Computed values

At the OFR2 level, Cu2SiTe3 (Imm2, orthorhombic) (remark: doubtful: it includes the strain energy of another functional's geometry) shows a ΔHf of -0.1 eV atom⁻¹.
At the r2SCAN+D3(BJ) level, MgY2O4 (Cmcm) shows a ΔHf of -3.4 eV atom⁻¹.